an isolated pair of neutral Sb and Re atoms, lowest electronic state found, relative to the separate atoms | scalar-relativistic ωB97M-V (remark: not checked against measurements; lacks spin-orbit coupling, which matters here) | interaction energy (1.8 Å apart): 8.082 eV | interaction energy (2 Å apart): 1.559 eV | interaction energy (2.2 Å apart): -0.801 eV | interaction energy (2.4 Å apart): -1.406 eV
monoclinic (P21/c) ZrO2 with Be on 6.25% of the cation sites and compensating vacancies on 3.12% of the O sites, stress-free, one quasi-random Zr30Be2O62 cell | r2SCAN+rVV10 (remark: not checked against measurements) | shortest edge of the pseudocubic cell: 5.151 Å | middle edge of the pseudocubic cell: 5.178 Å | longest edge of the pseudocubic cell: 5.333 Å
hydroxylated (-111) surface of monoclinic HfO₂ with 2.3 terminal and 2.3 bridging OH groups per nm², O atom (in C8H21HfN2O; bonded to H and Hf, and to Hf of the surface; donating an H bond to O) of the adsorbed product of the step O-Hf(NEt2)3* + H2O → O-Hf(NEt2)2(OH)* + HNEt2 (earlier: Hf(NEt2)4 binds at O-H and loses NEt2 as HNEt2), adsorption density 0.76 nm⁻² | r2SCAN on r2SCAN+rVV10 geometries (remark: the product may have lower forms) | Bader charge of O (ground state): -1.34 e | Bader charge of O (with the core hole, counting its charge): -0.83 e | adsorbate's gain of Bader electrons with the core hole (which overstates the charge transfer): 0.22
Sn on Ga's site in free-standing monolayer GaTe | HSE06 hybrid DFT (remark: such values missed their lab check) | transition level above valence band (+1/0): 1.41 eV | transition level below conduction band (+1/0): 0.77 eV | transition level relative to the vacuum level (+1/0): -4.32 eV | transition level above valence band (0/-1): 1.81 eV | transition level below conduction band (0/-1): 0.36 eV | transition level relative to the vacuum level (0/-1): -3.92 eV
bare Pt(111), reaction BuSH → SBu* + H* (by S-H scission; BuSH = butanethiol), 1.07 nm² cell | r2SCAN+rVV10 (remark: not checked against measurements; its electronic state is in doubt) | reaction energy (from the separated reactants to the adsorbed products): -2.66 eV
InGaZnO₄ (amorphous, low density, 5.24 g/cm³), O atom (neighbours Ga at 1.85 Å (which has 4 O), In at 2.06 Å (4 O), In at 2.10 Å (4 O); 2.82 Å from the defect) at an O vacancy holding one H (charge -1; as H on metal; the missing O was bonded to 1 In and 2 Zn; nearest metals In at 1.7 Å, Zn at 1.8 Å, Zn at 1.9 Å, Zn at 2.5 Å and Zn at 3.2 Å) | LAK on r2SCAN geometries (remark: such values missed their lab check; a learned potential made the glass; metals trap two of the electrons, and in HSE06 such forms are almost never as stable as charge +1) | quadrupole coupling C_Q of ¹⁷O: 3.95 MHz | field-gradient asymmetry η: 0.23
the reaction CHCHCCCH* → CHCHC* + CHC* on Co/Si-terminated CoSi(100) | harmonic transition-state theory on optB88-vdW//rev-vdW-DF2 (remark: the same calculation in rev-vdW-DF2 missed its lab check on barriers) | log10 of the forward rate constant in s⁻¹ (200 °C): 2.0 | log10 of the forward rate constant in s⁻¹ (300 °C): 4.0 | log10 of the forward rate constant in s⁻¹ (400 °C): 5.5 | log10 of the backward rate constant in s⁻¹ (300 °C, per site at unit coverages): 8.3
TaCl⁺ formation from gas-phase TaHCl (e⁻ + TaHCl → TaCl⁺ + H + 2e⁻) | ωB97M-V//ωB97X-D3(BJ) (remark: not checked against measurements; a ground state's spin is unsure) | thermochemical threshold energy at 0 K: 10.38 eV
Mg-substituted polar orthorhombic Hf₀.₅Zr₀.₅O₂ with Mg on 3.12% of cation sites and 1.56% of the O sites vacant to compensate it, (111) layer under equibiaxial strain of -1%, one Zr₁₆Hf₁₅MgO₆₃ special quasi-random cell, domain-wall-free switching through Pbcm with oxygen displaced across the cation layers | DFT (PBEsol) (remark: the same calculation in r2SCAN+rVV10 missed its lab check; real films switch at far lower fields) | intrinsic coercive field from the path's steepest slope (forward): 15.8 MV/cm | intrinsic coercive field from the path's steepest slope (backward): 15.9 MV/cm
reaction Si(OH)₃-SiH₃ + HF₂⁻ (Si-Si cleavage, aqueous, Si cluster model), no further explicit waters, etchant at 1 mol/L, associative path | r2SCAN-D4/SMD//B3LYP-D4 (remark: this method missed its lab check; the change with temperature is unreliable; B3LYP-D4 and ωB97M-V disagree, so the saddle may be misplaced; with so few waters the separated reactants lie too high, so the etchant seems too reactive) | log10 of the Eyring rate per bond in s⁻¹ (80 °C, 1 mol/L of etchant): 5.3
gaseous MoH(CO)3⁻, singlet, anion of: tricarbonylhydridomolybdenum | ωB97X-D3(BJ) | Mo-H distance: 1.913 Å | Mo-C distance (center to ligand): 1.905 Å | C-Mo-C angle: 83 degrees | C-Mo-H angle: 130 degrees
gaseous RhMeCl2, name: dichloro(methyl)rhodium | ωB97M-V//ωB97X-D3(BJ) (remark: a ground state's spin is unsure) | change in the cation's energy on relaxing from the neutral's geometry: -0.20 eV | change in the anion's energy on relaxing from the neutral's geometry: -0.17 eV
HF* → F* + H* on Ru(0001) | RPBE//rev-vdW-DF2 | activation barrier from the adsorbed reactant: 0.48 eV | energy of the transition state relative to the gas-phase reactant: 0.52 eV
hexagonal La₂O₃, lanthanum vacancy (VLa), charge 0, spin 1/2, about C1 symmetry, nucleus: La with 7 O at 2.27 to 2.86 Å, 3.35 Å from the atom with the most spin | PBEsol on HSE06 geometries (remark: a lower, rearranged state exists; the state is in doubt; the isotropic part lacks core polarization) | isotropic ¹³⁹La hyperfine coupling a: 6.76 MHz | axial ¹³⁹La hyperfine coupling b (A∥ = a + 2b): 15.0 MHz
AlClI2 adsorbed on Al/Rh-terminated RhAl(110) | rev-vdW-DF2 (remark: a pose with a barely broken bond is lower; some starts fell apart, so it may be short-lived) | zero-point energy change on adsorption: 0.01 eV | net Bader charge on the adsorbate: 0.21 e | work function change on adsorption (one adsorbate per 1.01 nm²): 0.14 eV | highest harmonic wavenumber of the adsorbate: 485 cm-1
gaseous AuMe3, name: trimethylgold | ωB97X-D3(BJ) | shortest Au-C distance (center to ligand): 2.014 Å | longest Au-C distance (center to ligand): 2.087 Å | smallest C-Au-C angle: 90 degrees | largest C-Au-C angle: 177 degrees
tetragonal Lu₂CoGa₈ in #123, structure optimized with r2SCAN | r2SCAN + Boltzmann transport with a constant relaxation time (remark: this method missed its lab check on Hall coefficients for a constant mean free path; so anisotropic that a polycrystal's value can lie far from the mean) | ordinary weak-field Hall coefficient at 295 K (negative if electron-like) (field along a): -1.23 ×10⁻¹⁰ m³/C | ordinary weak-field Hall coefficient at 295 K (negative if electron-like) (field along c): -3.40 ×10⁻¹⁰ m³/C | ordinary weak-field Hall coefficient at 295 K (negative if electron-like) (averaged over directions): -1.95 ×10⁻¹⁰ m³/C
sapphire (Al₂O₃), oxygen-site carbon (CO), charge +1, spin 1/2, about C1 symmetry, nucleus: O with 1 C at 1.56 Å and 3 Al at 1.86 to 2.06 Å, 1.56 Å from the atom with the most spin | HSE06 hybrid DFT (remark: this charge is never the stable one) | principal ¹⁷O hyperfine value (smallest in size): 2.16 MHz | principal ¹⁷O hyperfine value (middle in size): 5.42 MHz | principal ¹⁷O hyperfine value (largest in size): -15.8 MHz | core-polarization part of the isotropic ¹⁷O hyperfine coupling: 2.77 MHz
SiMe3(OH) adsorbed on bare Mo(110), not dissociated, surface concentration 0.89E14 cm-2 | rev-vdW-DF2 (remark: the same calculation in r2SCAN+rVV10 missed its lab check) | adsorption energy (negative if bound): -1.01 eV
homogeneous gas reaction GeH₄ + CH₃ → GeH₃ + CH₄ (abstraction route) | ωB97X-D3(BJ) | C-H distance (new bond in the second product): 1.10 Å | C-H Mayer bond order (new bond in the second product): 1.00 | Hirshfeld charge on the C in the second product: -0.17 e
cubic Sc2O3 in Ia-3, N on O's site next to a vacancy of Sc, charge +2, C1 symmetry, local vibrational mode: the highest of 3 | r2SCAN meta-GGA (remark: its lab check passed, but had no case like this) | isotope shift of the harmonic wavenumber (¹⁵N in place of ¹⁴N at the defect's N): -22.7 cm-1 | isotope shift of the harmonic wavenumber (¹⁸O in place of ¹⁶O at an O 1.26 Å from the defect's N): -23.7 cm-1
gas-phase dissociation Rh(hfac)(cod)⁺ → Rh(hfac)⁺ + cod, cod: 1,5-cyclooctadiene, hfac: hexafluoroacetylacetonato | ωB97M-V//ωB97X-D3(BJ) (remark: not checked against measurements) | dissociation energy at 0 K: 4.23 eV
clean Si(001)-2×1 with its top two layers of Ge, reaction Ge2H6(g) → GeH3* + GeH3* (dissociative adsorption; the two halves go to facing atoms of two dimer rows) at whichever two nearby dimer atoms give the lowest path (bare Ge and bare Ge), in-plane supercell area 2.36 nm² | transition-state theory on HSE06-D3(BJ)//r2SCAN+rVV10 (remark: r2SCAN+rVV10 missed its lab check on barriers) | log10 of the rate constant of crossing the barrier in s⁻¹ (from the adsorbed state, 800 °C): 9.1 | log10 of the rate constant of crossing the barrier in s⁻¹ (from the adsorbed state, 1000 °C): 9.6
the aqueous cleavage of the Ge-H bond of GeH(GeH3)2-H (a cluster model of germanium) by NH3, 3 further explicit waters, etchant at 1 mol/L, direct path with no adduct | r2SCAN-D4/SMD//B3LYP-D4 (remark: this method missed its lab check; ωB97M-V's barriers for Ge and SiGe are far above those from measured etch rates) | Gibbs energy barrier at 25 °C (largest rise from the reactants or any minimum reached first): 172.4 kJ/mol | log10 of the Eyring rate per bond in s⁻¹ (25 °C, 1 mol/L of etchant): -17.4